RhKSe<sub>2</sub>(11-20) surface [R-3m, no. 166], 5.8 Å slab by HSE06 (remark: doubtful: it includes the strain energy of another functional's geometry) -> surface energy 0.73 J/m²
WMnGa<sub>2</sub>O<sub>8</sub> [Cmmm, no. 65], O<sub>i</sub><sup>0</sup>, 24-atom supercell by SOGGA11-X -> theoretical widest gap near the Fermi level 4.312 eV, theoretical gap between filled and empty levels 4.312 eV, net spin moment of the cell 6 μB, largest spin moment on one atom 3.002 μB
filled skutterudite Ru<sub>4</sub>SrSb<sub>12</sub>, As<sub>Sb</sub>, 1/24 substitution by BEEF-vdW (remark: doubtful: it includes the strain energy of another functional's geometry) -> substitution energy 0.05 eV
Nb<sub>2</sub>Si<sub>3</sub>C<sub>5</sub> [P3m1, no. 156], Ge<sub>C</sub> (site 3 of 5), 1/20 substitution by r2SCAN+rVV10 -> substitution energy 2.97 eV
GaAlCu<sub>4</sub>Au<sub>2</sub>Mg<sub>8</sub> [P2/m, no. 10] by PET-OMat-S (machine-learned potential) -> volume 17.0 Å³ per atom
TiMgN<sub>2</sub>(11-20) surface [R-3m, no. 166], 10.5 Å slab by r²SCAN -> ionization potential 4.19 eV
CuNiCoSi [F-43m, no. 216] by LDA -> density of states within about 0.4 eV of the Fermi level 0.606 states/eV per atom
BaAg2AlSe4 [I222], neutral Al vacancy, 32-atom cell, from the pure elements by r²SCAN -> formation energy 4.63 eV
Mg4Rh3Cu [I4/mmm] by SevenNet-0 (machine-learned potential) -> formation energy -0.42 eV per atom
HfTiPd2Cu2Al2 [P-4m2] by HSE06 -> theoretical band gap 0.00 eV
Ni<sub>5</sub>Mg<sub>3</sub>O<sub>8</sub> [R-3m, no. 166], Al<sub>Ni</sub> (site 1 of 3), 1/10 substitution by PBEsol (remark: not the ground state) -> largest spin moment on one atom 1.553 μB
Ga<sub>6</sub>ZnMg<sub>5</sub> [Immm, no. 71] by HSE06 -> theoretical band gap 0.00 eV
Ag2GeS2Te [Cmc21] by PET-OMat-S (machine-learned potential) -> shear modulus (Hill average) 14.16 GPa, Young's modulus (Hill average) 38.52 GPa, highest zone-centre vibration of the computed cell 364.9 cm⁻¹, Poisson's ratio (Hill average) 0.360, longitudinal speed of sound in a polycrystal 3.551 km/s, transverse speed of sound in a polycrystal 1.659 km/s
Mn2SSe2 [R-3m], sheet, 1 layer by rVV10 -> formation energy -0.39 eV per atom
Au<sub>8</sub>Rh(100) surface [I4/mmm, no. 139], 8.6 Å slab by HSE06 (remark: doubtful) -> density of states within about 0.2 eV of the Fermi level 0.256 states/eV per atom
FeNi5 [P4/mmm], (110) surface, 5.2 Å film by r2SCAN+rVV10 -> net magnetic moment 1.16 μB per atom
Ca2Fe2Ge2N [C2/m], O substituting for N, 1 in 4 by r²SCAN -> lattice constant a 11.17 Å, lattice constant b 3.856 Å, lattice constant c 7.108 Å, mean distance from the doped site to its 2 nearest neighbours 1.959 Å, change in volume per atom 5.394 %
AlGa<sub>3</sub>P<sub>2</sub>Sb<sub>2</sub> [P3m1, no. 156], P<sub>Al</sub><sup>0</sup>, 32-atom cell, chemical potentials of the pure elements by PBEsol -> formation energy 1.54 eV
Co<sub>2</sub>CuAs<sub>2</sub>O<sub>8</sub>(001) surface [P-1, no. 2], 6.2 Å slab by r2SCAN+rVV10 -> electron affinity 6.19 eV
LaZn2GaGe [Imm2], (010) surface, 4.3 Å film by LDA (remark: doubtful: it includes the strain energy of another functional's geometry) -> surface energy 1.19 J/m²
RbCaCl3 [P4/mbm] by HSE12 -> theoretical smallest direct gap 7.068 eV
GaScN<sub>2</sub>(010) surface [Cm, no. 8], 5.1 Å slab by r²SCAN -> surface energy 1.59 J/m²
CoMgK<sub>2</sub>H<sub>6</sub> [P-3, no. 147], V<sub>K</sub><sup>0</sup>, 30-atom supercell by PBEsol -> density of states within about 0.4 eV of the Fermi level 0.226 states/eV per atom
WTi<sub>2</sub>ZrN<sub>2</sub>(010) surface [Amm2, no. 38], 10.4 Å slab by PBEsol -> surface energy 2.18 J/m²